First-principles data

PBEsol run on cesium potassium rhodium fluoride CsKRhF₆ in P3m1, trigonal, shear strain of +1.5% between the [0001] and [11̄00] directions finished: density of states N(E) averaged over approximately E_F ± 0.2 eV = 0.862 states/eV per atom, spin polarization near the Fermi level = -98.76 %, highest spin magnetic moment among all atomic sites = 0.532 μ_B, strain energy per atom = 0.098 meV per atom, tangential stress = 0.115 GPa
PBEsol run on Ag2CuSbTe4 in I-42m finished: density of states N(E) averaged over approximately E_F ± 0.2 eV = 0.436 states/eV per atom
BEEF-vdW run on Cu3AgIn5 in I-4m2, +4.5% shear strain between [001] and [100] finished: density of states N(E) averaged over approximately E_F ± 0.2 eV = 0.327 states/eV per atom
LDA (VWN) run on Pt5Cu in P4/mmm finished: density of states N(E) averaged over approximately E_F ± 0.2 eV = 1.497 states/eV per atom